Calculated properties

H/GaN(0001), with the reaction site excluded from the H coverage, reaction CH3* + H* → CH2* + H2(g) (elimination from an adsorbed fragment; the group's H leaves with the other site's H) at two neighbouring top atoms (Ga-CH3 and Ga-H), H on three top atoms in four, 1.05 nm² cell | r2SCAN+rVV10 | Bader charge on the reacting Ga atom in the transition state 1.61 e | Bader charge on the reacting C atom in the transition state -0.83 e